Computed values

| Crystal | Space group | Theory | Result |
|---|---|---|---|
| tetragonal C8H24N2O4S | P42/nmc, #137 | HSE06 hybrid DFT | calculated band gap E_g 5.86 eV |
| orthorhombic NiBaSi2 | Pmmn, #59 | r2SCAN meta-GGA | bulk elastic modulus 71 GPa |
| C26H31N3O6 | P1 | r2SCAN+rVV10 | m_e* 18.00 mₑ |
| triclinic NaCa6TiSi4O18 | P-1, #2 | r2SCAN meta-GGA | occupation n_3d per Ti atom 1.9; occupied Ti 3d band centre relative to the VBM -2.76 eV; occupation n_3p per Si atom 0.9; occupied Si 3p band centre relative to the VBM -3.74 eV; occupation n_2p per O atom 5.1; occupied O 2p band centre relative to the VBM -2.25 eV |